Simulation summary

HNMe2 adsorbed on hydroxylated wurtzite ZnO(0001), with 5.6 bridging OH per nm², intact molecule, surface coverage 0.92 nm^-2 by ωB97M-V//r2SCAN+rVV10 (remark: not checked against measurements; the slab has an unscreened polarization field; a bond of the surface opens) -> E_ad (negative values indicate attraction to the surface) -1.08 eV
SiCl3OH adsorbed on the Si-terminated (112) surface of tetragonal MoSi2 by rev-vdW-DF2 (remark: this method missed its lab check) -> adsorption energy, with more negative values meaning stronger binding -0.55 eV, ΔE_form (ref. H2O(g), SiH4(g), HCl(g), H2(g)) -3.83 eV